compound, system, method, remark, result
α-cristobalite SiO2(101) surface with 4.9 single silanol groups per nm², "surface O atom (bonded to H and Si, and to Y of the adsorbate; 0.1 Å above the adsorbate-free surface's top heavy atom) beside intact adsorbed YCp3, adsorption density 0.61 nm⁻²", PBEsol ΔSCF on r2SCAN+rVV10 geometries, "its lab check passed, but had no case like this", "core-level O 1s binding energy (from the vacuum level of the adsorbate-free surface, calibrated to one measured line) 538.64 eV; core-level O 1s binding-energy shift (relative to the substrate's own line) 0.70 eV"
"hydroxylated monoclinic HfO2(-111) surface (2.3 terminal OH/nm², 2.3 bridging OH/nm²)", "surface O atom (bonded to Hf, and to Hf of the adsorbate; accepting an H bond from O; level with the adsorbate-free surface's top heavy atom) beside the adsorbed product of the step O-H* + HfCp(NMe2)3 → O-Hf(C5H5)(NMe2)2* + HNMe2, adsorption density 0.76 nm⁻²", PBEsol ΔSCF on r2SCAN+rVV10 geometries, "its lab check passed, but had no case like this; the product may have lower forms", "core-level O 1s binding energy (from the vacuum level of the adsorbate-free surface, calibrated to one measured line) 534.90 eV; core-level O 1s binding-energy shift (relative to the substrate's own line) -0.45 eV"
"hydroxylated α-Al2O3(0001), with 15.3 bridging OH per nm²", "surface O atom (bonded to H and Al, and to Nb of the adsorbate; donating 2 H bonds to O; 0.4 Å above the adsorbate-free surface's top heavy atom) beside intact adsorbed NbF5, coverage 0.73 per nm²", r2SCAN ΔSCF on r2SCAN+rVV10 geometries, "its lab check passed, but had no case like this; a bond of the surface opens", "core-level O 1s binding energy (from the vacuum level of the adsorbate-free surface, calibrated to one measured line) 536.37 eV; core-level O 1s binding-energy shift (relative to the substrate's own line) 2.13 eV; initial-state part of the O 1s shift (relative to the substrate's own line) 1.97 eV; final-state (screening) part of the O 1s shift (relative to the substrate's own line) 0.16 eV"